* AuAg₄ (#139), (001) facet, film 10.3 angstroms in thickness: r²SCAN electronic DOS in a window of about ±0.2 eV centered on the Fermi energy 0.243 states/eV per atom
* Sr2PdAg (P4/mmm), (110) surface, 7.9 Å film: MVS (remark: doubtful) electronic DOS in a window of about ±0.2 eV centered on the Fermi energy 0.500 states/eV per atom
* Au₆Ag₂In (#12): PBEsol (remark: doubtful) electronic DOS in a window of about ±0.2 eV centered on the Fermi energy 0.250 states/eV per atom
* Ti2PtAl3 (P63/mmc), (10-10) surface, 13.4 Å film: HSE06 electronic DOS in a window of about ±0.2 eV centered on the Fermi energy 0.337 states/eV per atom, spin polarisation near the Fermi level -8.45 %, maximum local spin moment 1.240 Bohr magnetons
* Fe2Ge, (110) film, about 11 Å thick, with Co for the outermost Fe: LDA electronic DOS in a window of about ±0.2 eV centered on the Fermi energy 1.051 states/eV per atom, spin polarisation near the Fermi level -47.07 %, maximum local spin moment 2.176 Bohr magnetons
* ScPt2Zn (P63/mmc), (10-10) surface, 11.1 Å film: PBEsol electronic DOS in a window of about ±0.2 eV centered on the Fermi energy 0.475 states/eV per atom
* AuCuIn, (001) film, thickness ≈ 14 Å, indices referred to the ordered cell: HISS electronic DOS in a window of about ±0.2 eV centered on the Fermi energy 0.244 states/eV per atom
* Ag3AuSe2 (R32): PBEsol electronic DOS in a window of about ±0.2 eV centered on the Fermi energy 0.068 states/eV per atom, G_Hill 11.09 GPa, polycrystalline Young's modulus (Hill) 31.61 GPa, single-crystal elastic constant C11 72.23 GPa, single-crystal elastic constant C12 58.24 GPa, single-crystal elastic constant C13 58.48 GPa
* Ti₅WCo₄ (#123), (110) facet, film 4.3 angstroms in thickness: HISS (remark: doubtful) electronic DOS in a window of about ±0.2 eV centered on the Fermi energy 0.580 states/eV per atom
* Zr₂RuGa₃ (#194), (10-10) facet, film 4.5 angstroms in thickness: PBEsol electronic DOS in a window of about ±0.2 eV centered on the Fermi energy 1.009 states/eV per atom
* Cu₃GeO₄ (#31), (110) facet, film 8.3 angstroms in thickness: LDA electronic DOS in a window of about ±0.2 eV centered on the Fermi energy 0.548 states/eV per atom, maximum local spin moment 0.000 Bohr magnetons
* Mg₃Pt₇, (100) film, ~14 Å thick ({110} of the parent cubic lattice), outermost Mg replaced by Cd: PBEsol electronic DOS in a window of about ±0.2 eV centered on the Fermi energy 0.664 states/eV per atom